| Compound | Space group | System | Method | Remark | Quadrupole coupling eQVzz/h of ²⁷Al [MHz] | Net spin on the atom (in its Voronoi cell) [electrons] |
|---|---|---|---|---|---|---|
| wurtzite AlN | - | N_i, charge 0, spin 1/2, about Cs symmetry, nucleus: Al with 4 N at 1.87 to 1.90 Å, 4.44 Å from the atom with the most spin, mean of 2 alike | DD-PBE0 on HSE06 geometries | - | 2.38 | 0.002 |
| sapphire (Al2O3) | - | v_Al, charge 0, spin 3/2, about C3 symmetry, nucleus: Al with 6 O at 1.84 to 1.99 Å, 1.87 Å from the atom with the most spin, mean of 3 alike | r2SCAN on HSE06 geometries | the ground state is unsure | -1.95 | -0.005 |
| rutile TiO2 | P42/mnm | Al on Ti's site, charge 0, spin 1/2, about C1 symmetry, nucleus: Al with 6 O at 1.87 to 1.95 Å, part of the defect, 1.95 Å from the atom with the most spin | PBEsol on HSE06 geometries | - | -3.02 | -0.004 |